We ran PBEsol on the point defect Sb_C in diamond (C) (zero net charge, N↑ − N↓ = 1) (remark: rough, as its electronic state depends on the k-points; the force constants are rough; sensitive to a small gap between the defect's levels) and found that its stretching force constant between Sb and C (the 4 nearest C) is 33.0 eV/Å².